wurtzite ZnO in P63mc, (10-10) surface, 11.2 Å film by HSE06@PBE → calculated band gap 2.59 eV [observed: bulk ZnO (P63mc): band gap 3.35 eV (300 K)]
tetragonal BrClCs2I4Sn in I4mm, no. 107 by GGA-PBEsol → volume 40.2 Å³ per atom
tetragonal NZr2 in P42/mnm, no. 136, (001) face, 8.2-Å-thick slab by GGA-PBEsol → work function 3.12 eV
Hf4ZrCN4 in Imm2 by r²SCAN → density of states within about 0.4 eV of the Fermi level 0.271 states/eV per atom, energy of mixing from Hf4ZrN5 and Hf4ZrC5 in the Immm structure -30.95 meV/atom
YBiI6 in R3 by LDA (remark: without LO-TO splitting) → highest zone-center phonon frequency 178 cm⁻¹
trigonal AsBrCd2 in P3m1, no. 156 by GGA-PBEsol → volume 26.5 Å³ per atom
GeSi3O8 in C2/m, neutral Si vacancy (site 1 of 2), 36-atom cell, from the pure elements by SevenNet-l3i5 (machine-learned potential) → formation energy 14.02 eV
tetragonal N2ScY in P4/mmm, no. 123, (110) face, 7.0-Å-thick slab by GGA-PBE → electron affinity 2.98 eV